Task: estimate the rev-vdW-DF2//r2SCAN+rVV10 result for the reaction MoCl5 → MoCl4* + Cl* at a full inhibitor layer of (dimethylamino)trimethylsilane (bound by SiMe3(NMe2) → SiC3H9* + C2H6N*; 1.2 per nm²), less one molecule per cell, on 0.50 ML O/W(110) in the (2×1) phase (3-fold hollow sites) (lateral cell area: 1.70 nm²) (remark: not checked against measurements; other bonds change too).
Answer: ΔE, separated reactants → adsorbed products -3.68 eV

Task: estimate the rev-vdW-DF2//r2SCAN+rVV10 result for the reaction Si(NCO)4 → Si(NCO)3* + NCO* at a full inhibitor layer of butanethiol (bound by BuSH → C4H9S* + ½ H2; 6.1 per nm²), less one molecule per cell, on bare Cu(111) surface (lateral cell area: 1.48 nm²) (remark: not checked against measurements).
Answer: ΔE, separated reactants → adsorbed products 1.51 eV